Calculated properties

PbBr₂ (Cmce, no. 64), 2D slab, layer count 4 by r²SCAN -> electron affinity 4.17 eV
CdI2-type MgCl₂, 2D slab, layer count 3 by LDA -> ionization potential 8.46 eV
RhNiAl₂ (P4/mmm, no. 123), (110) facet, 4.1 Å thick film by SevenNet-l3i5 (machine-learned potential) -> surface energy 1.52 J/m²
InGaSe2 (P63mc), sheet, 4 layers by GLLB-SC -> mean electron mass 0.16 electron masses
PbGeO4 (Pmn21) by AM05 -> energy of formation -1.05 eV per atom
C15 ZrMo₂ (Fd-3m, no. 227), neutral Mo vacancy, 24-atom host supercell by r²SCAN -> density of states within about 0.4 eV of the Fermi level 0.808 states/eV per atom
In₃Al₂GaSe₆, 2D slab by GGA-PBE (remark: doubtful) -> ionization potential 6.16 eV
FeRh, (110) film, about 10 Å thick, with Mn for the outermost Fe by revPBE -> net moment 2.18 μB per atom
Ga4AlP5 (Imm2), neutral Al-on-P antisite (next to 4 Ga), 30-atom cell by GGA-PBE -> mean outward shift of the defect site's first shell of neighbours 0.086 Å, largest shift of a host atom 0.115 Å
Ni2GeSi (Pmm2), (110) surface, 6.8 Å film by GGA-PBE -> work function 4.55 eV
Al (Fm-3m), (001) surface, 6.1 Å film by LDA (remark: doubtful: it includes the strain energy of another functional's geometry) -> surface energy 1.17 J/m² [experiment: Al (fcc, Fm-3m): mean surface energy = 1.14 J/m²]
nickeline (NiAs) (P6₃/mmc, no. 194), (11-20) facet, 3.6 Å thick film by SevenNet-0 (machine-learned potential) -> surface energy 0.54 J/m²